{"formula": "clean Ru(0001)", "case": "reaction Ru(dmbd)(CO)3 → Ru(dmbd)(CO)2* + CO* (Ru(dmbd)(CO)3 = tricarbonyl(2,3-dimethylbutadiene)ruthenium) at a full inhibitor layer of butylphosphonic acid (bound by BuPO3H2 → PC4H10O3* + ½ H2; 5.7 per nm²), less one molecule per cell,, 1.57 nm² cell, gas at 10 Pa", "xc": "transition-state theory on optB88-vdW//r2SCAN+rVV10", "remark": "not checked against measurements; from a constrained structure, not a true saddle; the reference layer relaxed to a lower form; the top may be a constrained point on the way into the layer; with estimated vibrations", "log10 of the forward rate constant from the adsorbed state (s⁻¹) at 250 °C": -16.5}
{"formula": "clean W(110)", "case": "reaction Ru(tmm)(CO)3 → Ru(tmm)(CO)2* + CO* (Ru(tmm)(CO)3 = tricarbonyl(trimethylenemethane)ruthenium) at a full inhibitor layer of (dimethylamino)trimethylsilane (bound by SiMe3(NMe2) → SiC5H14N* + ½ H2; 2.0 per nm²), 1.48 nm² cell, gas at 10 Pa", "xc": "transition-state theory on rev-vdW-DF2//r2SCAN+rVV10", "remark": "not checked against measurements; from a constrained structure, not a true saddle; the inhibitors move aside, over an unknown barrier; the rate leaves out the wait in a deeper state, so may be far too fast; the top may be a constrained point on the way into the layer; with estimated vibrations", "log10 of the forward rate constant from the adsorbed state (s⁻¹) at 250 °C": -3.8}
{"formula": "a-Ta₂O₅ slab with 4.7 surface OH per nm²", "case": "reaction HfCl4 → HfCl3* + Cl*, 1.27 nm² cell, gas at 10 Pa", "xc": "transition-state theory on ωB97M-V//r2SCAN+rVV10", "remark": "r2SCAN+rVV10 missed its lab check on sticking probabilities; an unconfirmed saddle; one patch of a glass that a learned potential made; the slab has a lower form; with estimated vibrations", "log10 of the forward rate constant from the adsorbed state (s⁻¹) at 250 °C": 7.9}
{"formula": "a-SiO₂ slab with 4.1 surface OH per nm²", "case": "reaction [C6H4N3]* + HfCl4 → Cl* + [C6H4N3]HfCl3 at a full inhibitor layer of benzotriazole (bound by benzotriazole + OH* → C6H4N3* + H2O; 2.1 per nm²), 1.45 nm² cell, gas at 10 Pa", "xc": "transition-state theory on optB88-vdW//r2SCAN+rVV10", "remark": "not checked against measurements; an unconfirmed saddle; one patch of a glass that a learned potential made; the slab has a lower form; with estimated vibrations", "log10 of the forward rate constant from the adsorbed state (s⁻¹) at 250 °C": -1.9}
{"formula": "a-Al₂O₃ slab with 7.2 surface OH per nm²", "case": "reaction O-H* + MoO2Cl2 → O-MoO2Cl* + HCl at a full inhibitor layer of CF3C2H4SH (bound by CF3C2H4SH + OH* → C3H4SF3* + H2O; 2.7 per nm²), 1.11 nm² cell, gas at 10 Pa", "xc": "transition-state theory on optB88-vdW//r2SCAN+rVV10", "remark": "not checked against measurements; an unconfirmed saddle; one patch of a glass that a learned potential made; the slab has a lower form; with estimated vibrations", "log10 of the forward rate constant from the adsorbed state (s⁻¹) at 400 °C": 3.0}
{"formula": "Si(100)-(2×1), with one H on each dimer atom", "case": "reaction Si-H* + RuO4 → Si-(RuO4·H)*, 1.18 nm² cell, gas at 10 Pa", "xc": "transition-state theory on rev-vdW-DF2//r2SCAN+rVV10", "remark": "this method missed its lab check on sticking probabilities; a lower path may exist; a lower, reacted state exists; an electron probably moves on adsorption; with estimated vibrations", "log10 of the forward rate constant from the adsorbed state (s⁻¹) at 250 °C": 10.1}
{"formula": "a-HfO₂ slab with 6.7 surface OH per nm²", "case": "reaction HfCl4 → HfCl3* + Cl* at a full inhibitor layer of iodoethane (bound by EtI → C2H5* + I*; 1.7 per nm²), less one molecule per cell,, 1.19 nm² cell, gas at 10 Pa", "xc": "transition-state theory on rev-vdW-DF2//r2SCAN+rVV10", "remark": "not checked against measurements; one patch of a glass that a learned potential made; with estimated vibrations", "log10 of the forward rate constant from the adsorbed state (s⁻¹) at 250 °C": 0.4}
{"formula": "amorphous WO3 with 4.1 OH per nm² (a model of tungsten's native oxide)", "case": "reaction MoCp2H2 → MoH(C5H5)2* + H* (MoCp2H2 = bis(cyclopentadienyl)dihydridomolybdenum), 1.46 nm² cell, gas at 10 Pa", "xc": "transition-state theory on rev-vdW-DF2//r2SCAN+rVV10", "remark": "this method missed its lab check on sticking probabilities; a higher saddle may lie on the way; an unconfirmed saddle; one patch of a glass that a learned potential made; with estimated vibrations", "log10 of the forward rate constant from the adsorbed state (s⁻¹) at 250 °C": -0.5}
{"formula": "clean Cu(111)", "case": "reaction Mo(NtBu)2(NMe2)2 → Mo(NtBu)(NMe2)2* + NtBu* (Mo(NtBu)2(NMe2)2 = bis(tert-butylimido)bis(dimethylamido)molybdenum), 1.48 nm² cell, gas at 10 Pa", "xc": "transition-state theory on optB88-vdW//r2SCAN+rVV10", "remark": "r2SCAN+rVV10 missed its lab check on sticking probabilities; with estimated vibrations", "log10 of the forward rate constant from the adsorbed state (s⁻¹) at 250 °C": 2.9}
{"formula": "Cu2O(100) with 5.6 bridging OH per nm² (a model of copper's native oxide)", "case": "reaction O-[C4H12NSi]* + Ru(EtCp)2 → O-Ru(EtCp)* + [C4H12NSi]EtCp (Ru(EtCp)2 = bis(ethylcyclopentadienyl)ruthenium) at a full inhibitor layer of bis(dimethylamino)dimethylsilane (bound by SiMe2(NMe2)2 + H* → SiC4H12N* + C2H7N; 1.4 per nm²), less one molecule per cell,, 1.43 nm² cell, gas at 10 Pa", "xc": "transition-state theory on rev-vdW-DF2//r2SCAN+rVV10", "remark": "not checked against measurements; from a constrained structure, not a true saddle; with estimated vibrations", "log10 of the forward rate constant from the adsorbed state (s⁻¹) at 250 °C": -30.1}
{"formula": "bare Mo(110)", "case": "reaction Mo(PhEt)2 → Mo(PhEt)* + PhEt* (Mo(PhEt)2 = bis(ethylbenzene)molybdenum) at a full inhibitor layer of butanethiol (bound by BuSH → C4H9S* + ½ H2; 5.9 per nm²), less one molecule per cell,, 1.54 nm² cell, gas at 10 Pa", "xc": "transition-state theory on optB88-vdW//r2SCAN+rVV10", "remark": "not checked against measurements; from a constrained structure, not a true saddle; the inhibitors move aside, over an unknown barrier; with estimated vibrations", "log10 of the forward rate constant from the adsorbed state (s⁻¹) at 250 °C": -70.0}
{"formula": "amorphous Si₃N₄ with surface densities of 4.3 NH₂ and 4.3 NH per nm²", "case": "reaction [C7H5O2]* + MoO2Cl2 → Cl* + [C7H5O2]MoO2Cl at a full inhibitor layer of benzoic acid (bound by PhCOOH + NH2* → C7H5O2* + NH3; 4.3 per nm²), 1.16 nm² cell, gas at 10 Pa", "xc": "transition-state theory on HSE06-D3(BJ)//r2SCAN+rVV10", "remark": "not checked against measurements; a higher saddle may lie on the way; its edge-sharing tetrahedra may be unusually reactive; one patch of a glass that a learned potential made; the slab has a lower form; with estimated vibrations", "log10 of the forward rate constant from the adsorbed state (s⁻¹) at 400 °C": -8.8}
{"formula": "bare (100) face of TiN", "case": "reaction SiMe(NMe2)3 → C7H20N3Si* + H* (by C-H scission, with the H going to the surface's N; SiMe(NMe2)3 = tris(dimethylamino)(methyl)silane), 1.16 nm² cell, gas at 10 Pa", "xc": "transition-state theory on optB88-vdW//r2SCAN+rVV10", "remark": "r2SCAN+rVV10 missed its lab check on sticking probabilities; with estimated vibrations", "log10 of the forward rate constant from the adsorbed state (s⁻¹) at 250 °C": 1.3}
{"formula": "a-MoO₃ surface (4.1 OH nm⁻²) representing the native oxide of molybdenum", "case": "reaction O-[C6H11]* + MoCl5 → O-MoCl4* + [C6H11]Cl at a full inhibitor layer of 3-hexyne (bound by hexyne + H* → C6H11*; 2.7 per nm²), less one molecule per cell,, 1.46 nm² cell, gas at 10 Pa", "xc": "transition-state theory on optB88-vdW//r2SCAN+rVV10", "remark": "not checked against measurements; from a constrained structure, not a true saddle; one patch of a glass that a learned potential made; with estimated vibrations", "log10 of the forward rate constant from the adsorbed state (s⁻¹) at 400 °C": -2.1}
{"formula": "hydroxylated m-ZrO₂(-111) slab carrying 4.5 bridging OH per nm²", "case": "reaction O-[C3H9Si]* + Ru(EtCp)2 → O-Ru(EtCp)* + [C3H9Si]EtCp (Ru(EtCp)2 = bis(ethylcyclopentadienyl)ruthenium) at a full inhibitor layer of (dimethylamino)trimethylsilane (bound by SiMe3(NMe2) + H* → SiC3H9* + C2H7N; 3.0 per nm²), less one molecule per cell,, 1.33 nm² cell, gas at 10 Pa", "xc": "transition-state theory on optB88-vdW//r2SCAN+rVV10", "remark": "not checked against measurements; from a constrained structure, not a true saddle; with estimated vibrations", "log10 of the forward rate constant from the adsorbed state (s⁻¹) at 250 °C": -34.9}